{"formula": "wet-etch step in which aqueous HF2⁻ breaks the Ti-O bond of the TiO2 cluster model Ti(OH)3-OTi(OH)3", "case": "explicit solvation by 4 further H2O, 1 mol dm⁻³ etchant, mechanism in which the metal first coordinates the new ligand", "xc": "B3LYP-D4/C-PCM", "remark": "this method missed its lab check; the metal has fewer neighbors than in many solids, so may react far more easily than its film; the metal may hold too few waters; ωB97M-V's barriers on metals are below measured ones; forms with a further bridge, which can be much lower, were left out", "free-energy increase ΔG at 25 °C between the two states identified by ωB97M-V as setting the barrier [kJ/mol]": 38.2}